optB88-vdW gives ordered PbSi0.25Ge0.75 in P3m1 (-2.25% biaxial strain in the (10-10) plane) a DOS near E_F (about ±0.2 eV) of 0.219 states/eV per atom, a strain energy per atom of 7.634 meV atom⁻¹ and an average of the two in-plane principal stresses (tension taken as positive) of -1.651 GPa. r2SCAN+SOC gives WVSi4 in P4/nmm a calculated bandgap of 0.0 eV.